Computed values

Formula & Space group & System & Method & Remark & Result \\
\hline
Li2CrOCl5 & Cm & - & DFT-PBEsol & - & largest spin moment on one atom 0.792 μB \\
Hf2GaN & R-3m & - & hybrid DFT (HSE06) & - & density of states within about 0.2 eV of the Fermi level 0.288 states/eV per atom; mean Fermi velocity 6.082 10⁵ m/s \\
Ga$_{2}$MgRu$_{2}$Zn & #164 & - & hybrid DFT (HSE06) & without LO-TO splitting & highest zone-center phonon 330 cm-1 \\
CdMg$_{3}$S$_{3}$Te & #160 & -0.5% uniaxial strain parallel to [11$\bar{2}$0] & DFT (r2SCAN) & without LO-TO splitting & highest zone-center phonon 320 cm-1 \\
BeBr$_{4}$Cu$_{2}$ & #121 & - & DFT (r2SCAN) & - & static dielectric constant 5.8 \\
MoB & I41/amd & - & DFT (r2SCAN) & - & density of states within about 0.2 eV of the Fermi level 0.320 states/eV per atom \\
BiCuO$_{2}$ & #12 & - & DFT-PBEsol & - & transverse speed of sound in a polycrystal 1.513 km/s; elastic Debye temperature 198.2 K \\
Ag$_{6}$AlCa$_{2}$Ga$_{3}$ & #187 & - & DFT-PBEsol & - & density of states within about 0.4 eV of the Fermi level 0.386 states/eV per atom \\